| Crystal | Space group | System | Theory | Volume [Å³/atom] |
|---|---|---|---|---|
| Ga$_2$Al$_2$N$_3$Sb | Cm | - | r2SCAN+rVV10 | 16.6 |
| Pt$_4$CoCuAl$_6$ | I4/mmm | +1% (001) biaxial strain | DFT (r2SCAN) | 13.7 |
| Mg3Hg5S8 | R3m | - | DFT (r2SCAN) | 24.8 |
| ZnIn$_4$P$_4$Se | R3m | +1.6% (0001) biaxial strain | hybrid DFT (HSE06) | 25.8 |